gaseous ReO2(NMe2)⁺, doublet, cation of: (dimethylamido)dioxorhenium by ωB97X-D3(BJ) -> Re-O distance (center to ligand) 1.672 Å, Re-N distance 1.852 Å, N-Re-O angle 117 degrees, O-Re-O angle 119 degrees